Task: estimate the r2SCAN+rVV10 result for the reaction O-H* + (O)2SiH(NMe2)* → (O)3SiH* + HNMe2 (later ligand exchange; following O-H* + SiH(NMe2)3 → O-SiH(NMe2)2* + HNMe2 and then O-H* + O-SiH(NMe2)2* → (O)2SiH(NMe2)* + HNMe2; the grafted Si is bonded to two O of the surface) on amorphous SiO2 surface with an OH density of 4.1 nm⁻² (1.45 nm² simulation cell) (remark: this method missed its lab check on barriers; may be largely strain; one patch of a glass that a learned potential made; the path ends above the lowest product, and the step's own rise may be far lower).
Answer: Ea,overall incl. desorption (largest energy increase from any state to a later one) 1.78 eV